{"formula": "Ge:Ga ([Ga] = 10^20.15 cm⁻³) grown at 600 °C", "xc": "Our DFT code (r2SCAN)", "remark": "an upper limit", "log10 of the compensating charge density in cm⁻³": 12}
{"formula": "WS2 doped to 10^20.35 cm⁻³ with tantalum and grown at 1100 °C with the anion chemical potential a fraction 0 of the way from the anion-poor to the anion-rich limit", "xc": "Our DFT code (r2SCAN)", "remark": "an upper limit", "log10 of the compensating charge density in cm⁻³": 12}
{"formula": "diamond (C) synthesized at 1700 °C with boron doping at a level of 10^20.1 cm⁻³", "xc": "VASP (PBEsol with hybrid band edges)", "remark": "an upper limit", "log10 of the compensating charge density in cm⁻³": 12}